* amorphous SiO2 with a methylated surface, used as a model of SiOCH, having 2.8 Si-CH3 and 1.4 OH per square nanometer, reaction O-H* + Ru(tmm)(CO)3 → O-Ru(CO)3(tmm·H)* (Ru(tmm)(CO)3 = tricarbonyl(trimethylenemethane)ruthenium) at a full inhibitor layer of HCOOH (bound by HCOOH + OH* → CHO2* + H2O; 1.4 per nm²), less one molecule per cell,, in-plane cell area 1.45 nm², pressure of the gas 10 Pa: transition-state theory on ωB97M-V//r²SCAN+rVV10 (remark: not checked against measurements; one patch of a glass that a learned potential made; the slab may have a lower form; with estimated vibrations) common logarithm of the forward reaction rate coefficient (per second, from the adsorbed state) at 250 °C -13.2
* W (110), bare, reaction [C2H5O]* + Hf(NMe2)4 → NMe2* + [C2H5O]Hf(NMe2)3 (Hf(NMe2)4 = tetrakis(dimethylamido)hafnium) at a full inhibitor layer of ethanol (bound by EtOH → C2H5O* + ½ H2; 6.7 per nm²), less one molecule per cell,, in-plane cell area 1.48 nm², pressure of the gas 10 Pa: transition-state theory on rev-vdW-DF2//r²SCAN+rVV10 (remark: not checked against measurements; from a constrained structure, not a true saddle; its electronic state is in doubt; the reference layer relaxed to a lower form; with estimated vibrations) common logarithm of the forward reaction rate coefficient (per second, from the adsorbed state) at 250 °C -25.8
* non-crystalline Si3N4 with 4.3 surface NH2 and 4.3 surface NH per square nanometer, reaction [C6H4N3]* + Ru(tmm)(CO)3 → [C6H4N3]Ru(tmm)(CO)2* + CO (Ru(tmm)(CO)3 = tricarbonyl(trimethylenemethane)ruthenium) at a full inhibitor layer of benzotriazole (bound by benzotriazole + NH2* → C6H4N3* + NH3; 3.4 per nm²), less one molecule per cell,, in-plane cell area 1.16 nm², pressure of the gas 10 Pa: transition-state theory on HSE06-D3(BJ)//r²SCAN+rVV10 (remark: not checked against measurements; from a constrained structure, not a true saddle; its edge-sharing tetrahedra may be unusually reactive; one patch of a glass that a learned potential made; the slab has a lower form; with estimated vibrations) common logarithm of the forward reaction rate coefficient (per second, from the adsorbed state) at 250 °C -6.1
* amorphous Al2O3 with 7.2 OH per nm², reaction SiH2Cl2 → SiH2Cl* + Cl*, 1.11 nm² cell, gas at 10 Pa: transition-state theory on optB88-vdW//r²SCAN+rVV10 (remark: r2SCAN+rVV10 missed its lab check on sticking probabilities; includes a surface proton's move; one patch of a glass that a learned potential made; other bonds change too; the slab has a lower form; with estimated vibrations) common logarithm of the forward reaction rate coefficient (per second, from the adsorbed state) at 250 °C 7.8
* clean (100) surface of TiN, reaction [C4H9N]H* + Ru(EtCp)2 → [C4H9N]Ru(EtCp)* + EtCpH (Ru(EtCp)2 = bis(ethylcyclopentadienyl)ruthenium) at a full inhibitor layer of butylamine (bound by BuNH2 → C4H10N* + ½ H2; 5.6 per nm²), in-plane cell area 1.78 nm², pressure of the gas 10 Pa: transition-state theory on rev-vdW-DF2//r²SCAN+rVV10 (remark: not checked against measurements; a structure isn't fully relaxed; from a constrained structure, not a true saddle; its electronic state is in doubt; with estimated vibrations) common logarithm of the forward reaction rate coefficient (per second, from the adsorbed state) at 250 °C -57.6
* Cl-covered Si0.5Ge0.5(100)-(2×1) in which both atoms of every dimer carry one Cl each, reaction AsH3 → AsH2* + H*, in-plane cell area 1.22 nm², pressure of the gas 10 Pa: transition-state theory on HSE06-D3(BJ)//r²SCAN+rVV10 (remark: r2SCAN+rVV10 missed its lab check on sticking probabilities; one random arrangement of the alloy; with estimated vibrations) common logarithm of the forward reaction rate coefficient (per second, from the adsorbed state) at 250 °C -3.6
* Mo (110), bare, reaction MoCl5 → MoCl5* (between the inhibitors) at a full inhibitor layer of butylamine (bound by BuNH2 → C4H10N* + ½ H2; 5.9 per nm²), less one molecule per cell,, in-plane cell area 1.54 nm², pressure of the gas 10 Pa: transition-state theory on optB88-vdW//r²SCAN+rVV10 (remark: not checked against measurements; from a constrained structure, not a true saddle; the adsorbed precursor is ionized, so this holds only at about one per cell; the top may be a constrained point on the way into the layer; with estimated vibrations) common logarithm of the forward reaction rate coefficient (per second, from the adsorbed state) at 400 °C 6.3
* bare Cu(111), reaction [C2F3O2]* + HfCp(NMe2)3 → NMe2* + [C2F3O2]Hf(C5H5)(NMe2)2* (HfCp(NMe2)3 = (cyclopentadienyl)tris(dimethylamido)hafnium) at a full inhibitor layer of CF3COOH (bound by CF3COOH → C2O2F3* + ½ H2; 6.1 per nm²), less one molecule per cell,, 1.48 nm² cell, gas at 10 Pa: transition-state theory on rev-vdW-DF2//r²SCAN+rVV10 (remark: not checked against measurements; from a constrained structure, not a true saddle; the adsorbed precursor is ionized, so this holds only at about one per cell; with estimated vibrations) common logarithm of the forward reaction rate coefficient (per second, from the adsorbed state) at 250 °C -7.1